Calculations on substitutional Pd on the W site in freestanding 2H-WSe₂ monolayer with rev-vdW-DF2 (remark: a lower bound, as the guest's own compounds aren't counted; not checked against measurements) yield a formation energy when neutral (W-rich, with Pd from fcc Pd) of 3.60 eV and a formation energy when neutral (Se-rich, with Pd from fcc Pd) of 2.11 eV.
With rev-vdW-DF2, we obtain for substitutional Ga on the Mo site in freestanding 2H-MoS₂ monolayer (remark: a lower bound, as the guest's own compounds aren't counted; not checked against measurements) a formation energy when neutral (Mo-rich, with Ga from solid Ga) of 4.91 eV and a formation energy when neutral (S-rich, with Ga from solid Ga) of 2.24 eV.
Calculations on substitutional Ir on the W site in freestanding 2H-WS₂ monolayer with r2SCAN+rVV10 (remark: a lower bound, as the guest's own compounds aren't counted; not checked against measurements) yield a formation energy when neutral (W-rich, with Ir from fcc Ir) of 4.21 eV and a formation energy when neutral (S-rich, with Ir from fcc Ir) of 1.66 eV.